With DFT (PBEsol), we obtain for Sc4InN5 [#71] (+1.5% biaxial strain in the (100) plane) a longest center-to-vertex distance in the N coordination polyhedron of 2.331 Å and a lattice strain Δd/d_0 of the (100) planes of -0.706 %.